DFT results

When the (10-11) surface plane of titanium niobium tungsten carbide Ti2NbWC4 (space group #194) is calculated with r²SCAN, the surface energy per unit area is 2.8 J/m². When the (110) surface plane of vanadium aluminum germanide VAl2Ge (space group #139) is calculated with r²SCAN, the surface energy per unit area is 1.3 J/m². We ran r2SCAN+rVV10 on the (0001) surface plane of actinium oxide AcO (space group #156) and found that its surface energy per unit area is 0.6 J/m². We ran r2SCAN+rVV10 on the (0001) AcThO2N surface (space group #164) and found that its surface energy per unit area is 0.9 J/m². We ran r²SCAN on the (01-13) Hf2ZrOs4Ir2Al2Si surface (space group #164) and found that its surface energy per unit area is 2.7 J/m². When the (210) surface plane of MgBeGa intermetallic (space group #62) is calculated with r²SCAN, the surface energy per unit area is 0.9 J/m². When the (10-12) surface of TlTiSbO6 (space group P312) is calculated with r²SCAN, the surface energy per unit area is 1.0 J/m². We ran r²SCAN on the (0001) surface plane of La3Mg3Ni2Rh intermetallic (space group #189) (no spin) and found that its surface energy per unit area is 1.0 J/m². We ran r²SCAN on the (111) surface plane of TaBe intermetallic (space group #63) and found that its surface energy per unit area is 3.0 J/m². We ran r²SCAN on the (010) defect pyrochlore CsTaTeO6 surface (space group #74) (remark: perhaps lowered by a distortion) and found that its surface energy per unit area is 1.1 J/m². When the (0001) surface plane of laitakarite (Bi4Se2S) is calculated with r2SCAN+D4, the surface energy per unit area is 0.2 J/m². When the (101) surface of Li3Ca2PN4 (space group P21/m) is calculated with r²SCAN, the surface energy per unit area is 1.0 J/m². We ran r2SCAN+rVV10 on the (011) surface plane of V3O5 (trivanadium pentoxide) (space group #63) and found that its surface energy per unit area is 1.2 J/m². When the (0001) NaLuPt6Ag2B2 surface (space group #160) is calculated with r²SCAN, the surface energy per unit area is 1.1 J/m². We ran r²SCAN on the (20-1) NaCaBiMoO6 surface (space group #4) and found that its surface energy per unit area is 0.3 J/m². We ran r²SCAN on the (112) MnPd15AsS15 surface (space group #1) and found that its surface energy per unit area is 0.9 J/m². We ran r2SCAN+rVV10 on the (0001) surface of Au3Sn (space group P63/mmc) and found that its surface energy per unit area is 0.7 J/m². We ran r²SCAN on the (0001) surface plane of strontium beryllium silicide SrBeSi (space group #194) and found that its surface energy per unit area is 1.2 J/m². When the (010) surface plane of manganese iron germanide Mn3FeGe2 (space group #72) is calculated with r²SCAN, the surface energy per unit area is 1.0 J/m². When the (110) chalcopyrite lithium aluminum ditelluride surface is calculated with r²SCAN, the surface energy per unit area is 0.4 J/m². We ran r2SCAN+rVV10 on the (0001) surface plane of thallium dysprosium telluride TlDyTe2 (space group #166) and found that its surface energy per unit area is 0.3 J/m². When the (331) fcc thulium surface is calculated with r²SCAN, the surface energy per unit area is 1.2 J/m². When the (001) NaBaSnTaO6 surface (space group #131) is calculated with r²SCAN (remark: may be polar), the surface energy per unit area is 1.3 J/m². When the (10-11) surface plane of zinc scandium zirconium nitride ZnScZr2N2 (space group #194) is calculated with r²SCAN, the surface energy per unit area is 1.6 J/m².